{"compound": "YPdAg intermetallic", "space_group": "Pmma", "system": "(112)-oriented surface", "method": "r2SCAN meta-GGA", "surface energy per unit area [J m-2]": 0.99}
{"compound": "tantalum silver germanide Ta18AgGe11", "space_group": "C2", "system": "(31-1)-oriented surface", "method": "r2SCAN meta-GGA", "surface energy per unit area [J m-2]": 1.86}
{"compound": "Ca2Ta2O7", "space_group": "Fd-3m", "system": "(211) surface", "method": "r2SCAN meta-GGA", "surface energy per unit area [J m-2]": 1.79}
{"compound": "In4Ti8CN3(10-11) slab", "space_group": "P-3m1", "method": "r2SCAN meta-GGA", "surface energy per unit area [J m-2]": 1.73}
{"compound": "CdAg2SiTe4(001) slab", "space_group": "I-42m", "method": "r²SCAN+rVV10", "remark": "may be polar", "surface energy per unit area [J m-2]": 0.86}
{"compound": "molybdenum indium aluminum antimonide MoIn3Al8Sb12", "space_group": "P1", "system": "(001)-oriented surface", "method": "r²SCAN+rVV10", "remark": "perhaps lowered by a distortion", "surface energy per unit area [J m-2]": 0.78}
{"compound": "KAlSe2", "space_group": "I4/mcm", "system": "(301) surface", "method": "r2SCAN meta-GGA", "surface energy per unit area [J m-2]": 0.32}
{"compound": "tetragonal pentamolybdenum trisilicide(310) slab", "space_group": "I4/mcm", "method": "r2SCAN meta-GGA", "surface energy per unit area [J m-2]": 2.68}
{"compound": "zinc gallium aluminum selenide ZnGaAlSe4", "space_group": "I-4", "system": "(100)-oriented surface", "method": "r2SCAN meta-GGA", "surface energy per unit area [J m-2]": 0.51}
{"compound": "CuGeSiP3", "space_group": "Cm", "system": "(100) surface", "method": "r²SCAN+rVV10", "surface energy per unit area [J m-2]": 1.15}
{"compound": "Zn2GaO2N", "space_group": "Cmc21", "system": "(130) surface", "method": "r2SCAN meta-GGA", "surface energy per unit area [J m-2]": 1.37}
{"compound": "MgCu4In intermetallic", "space_group": "F-43m", "system": "(211)-oriented surface", "method": "r2SCAN meta-GGA", "surface energy per unit area [J m-2]": 1.41}
{"compound": "CsAu2Bi2 intermetallic", "space_group": "C2/m", "system": "(101)-oriented surface", "method": "r²SCAN+rVV10", "surface energy per unit area [J m-2]": 0.40}
{"compound": "CrB-type niobium monoboride(001) slab", "space_group": "Cmcm", "method": "r2SCAN meta-GGA", "surface energy per unit area [J m-2]": 3.31}
{"compound": "cadmium aluminum oxide Cd2Al2O5", "space_group": "R3m", "system": "(11-23)-oriented surface", "method": "r2SCAN meta-GGA", "surface energy per unit area [J m-2]": 0.52}
{"compound": "cadmium diarsenide(110) slab", "space_group": "I4_122", "method": "r2SCAN meta-GGA", "surface energy per unit area [J m-2]": 0.60}
{"compound": "MgH2", "space_group": "Pbca", "system": "(111) surface", "method": "r2SCAN meta-GGA", "surface energy per unit area [J m-2]": 0.57}
{"compound": "Cu2AgSn", "space_group": "P63/mmc", "system": "(11-21) surface", "method": "r2SCAN meta-GGA", "surface energy per unit area [J m-2]": 0.98}
{"compound": "Ga3AgAs2Te2(001) slab", "space_group": "P-4m2", "method": "r²SCAN+rVV10", "surface energy per unit area [J m-2]": 0.49}
{"compound": "PtCuSn2", "space_group": "P-3m1", "system": "(02-21) surface", "method": "r2SCAN meta-GGA", "surface energy per unit area [J m-2]": 1.04}
{"compound": "As4S4", "space_group": "C2/c", "system": "(111) surface", "method": "r²SCAN+rVV10", "surface energy per unit area [J m-2]": 0.17}
{"compound": "ScSbO4(101) slab", "space_group": "Pbcn", "method": "r²SCAN+rVV10", "surface energy per unit area [J m-2]": 1.32}
{"compound": "hafnium nickel antimonide Hf6NiSb2", "space_group": "P-62m", "system": "(11-21)-oriented surface, nonmagnetic calculation", "method": "DFT (PBEsol)", "surface energy per unit area [J m-2]": 1.86}
{"compound": "HoAu2Zn9 intermetallic", "space_group": "I4_1/amd", "system": "(110)-oriented surface", "method": "r2SCAN meta-GGA", "surface energy per unit area [J m-2]": 1.16}
{"compound": "cubic Laves phase Ir2Nd(111) slab", "method": "DFT (PBEsol)", "surface energy per unit area [J m-2]": 2.07}
{"compound": "Li3AgNb8O22", "space_group": "P1", "system": "(100) surface", "method": "r2SCAN meta-GGA", "surface energy per unit area [J m-2]": 0.85}
{"compound": "titanium niobium carbide Ti2NbC2", "space_group": "C2/c", "system": "(11-1)-oriented surface", "method": "r2SCAN meta-GGA", "surface energy per unit area [J m-2]": 2.48}
{"compound": "W5Si3", "space_group": "I4/mcm", "system": "(001) surface", "method": "DFT-LDA", "surface energy per unit area [J m-2]": 2.67}
{"compound": "Al2Zn3SeS5(10-10) slab", "space_group": "R3", "method": "r2SCAN meta-GGA", "surface energy per unit area [J m-2]": 0.61}
{"compound": "Mg3K2SiP4(001) slab", "space_group": "Ibam", "method": "r2SCAN meta-GGA", "remark": "may be polar", "surface energy per unit area [J m-2]": 0.79}
{"compound": "Fe2CaSiC(110) slab", "space_group": "Cmcm", "method": "r2SCAN meta-GGA", "surface energy per unit area [J m-2]": 1.73}
{"compound": "TbCuW2O8", "space_group": "P-1", "system": "(01-1) surface", "method": "r2SCAN meta-GGA", "surface energy per unit area [J m-2]": 0.60}